Calculations on monoclinic BeCdSn2SbAs3 [#8] with r2SCAN yield a V/N of 27 Å³/atom.
With r2SCAN+rVV10, we obtain for monoclinic CuCd2InSe4 [#8] a V/N of 26 Å³/atom.
Calculations on tetragonal ordered Mg0.5Zn0.5Zr2 [#123] with PET-OMat-S (machine-learned potential) (remark: doubtful: it relaxed to a cell whose proportions differ from the given one's by over 8%) yield a V/N of 22 Å³/atom.
Calculations on TiTaMnRu [Cmm2] with HSE06 yield a V/N of 14 Å³/atom.
Calculations on rhombohedral CdHg6S7 [#160] with PBEsol0 yield a V/N of 25 Å³/atom.
Calculations on cubic ordered Hf0.5Zr0.5Mn2 [#216] (+0.5% [110] uniaxial strain) with HSE06 (remark: doubtful) yield a V/N of 18 Å³/atom.
Calculations on tetragonal LaTeO [#139] with PBEsol yield a V/N of 25 Å³/atom.
With CAM-B3LYP, we obtain for monoclinic Li2Al2SeTe3 [#5] a V/N of 28 Å³/atom.
With r2SCAN, we obtain for tetragonal TaRu3Ge2 [#123] (-0.8% [001] uniaxial strain) a V/N of 14 Å³/atom.
Calculations on Rh2In3 [P-3m1] with HSE03 yield a V/N of 19 Å³/atom.
With PBEsol, we obtain for orthorhombic Ba3SSe2 [#71] a V/N of 34 Å³/atom.
Calculations on tetragonal Nb5Mo3 [#123] with HSE06 yield a V/N of 17 Å³/atom.